Simulation summary

ZrGeSi2O8 (space group C2/m, monoclinic), under 8 GPa pressure | GGA-PBEsol | reciprocal of the direction-averaged inverse hole effective mass: 1.458 m_0
BaSrHf2O6 (space group Imm2) | GGA-PBEsol (remark: doubtful) | reciprocal of the direction-averaged inverse hole effective mass: 2.312 m_0
ordered Sn0.5Ge0.5Se, two-dimensional crystal, ε_biax = +2% in plane | PBEsol+SOC | reciprocal of the direction-averaged inverse hole effective mass: 0.205 m_0
LiNbS3 (space group R3c), -4.5% biaxial strain in the (0001) plane, other dimensions held | r²SCAN | reciprocal of the direction-averaged inverse hole effective mass: 0.603 m_0 | strain energy: 32.57 meV/atom | ⟨σ_∥⟩ (tension positive): -6.584 GPa
Zn2MgO3 (space group Cmc2_1, orthorhombic), (001)-plane biaxial strain: +3% | mBJ | reciprocal of the direction-averaged inverse hole effective mass: 1.408 m_0
Ca3BN2Br3 (space group R32, rhombohedral), (0001)-plane biaxial strain: +3% | r²SCAN (remark: doubtful) | reciprocal of the direction-averaged inverse hole effective mass: 3.775 m_0
TiGeO4 (space group F-43m, cubic), using the SiGeO4 cell parameters | GGA-PBEsol (remark: doubtful) | reciprocal of the direction-averaged inverse hole effective mass: 2.304 m_0
SiO2 (space group C2/c, monoclinic) | GGA-PBEsol (remark: doubtful) | reciprocal of the direction-averaged inverse hole effective mass: 2.545 m_0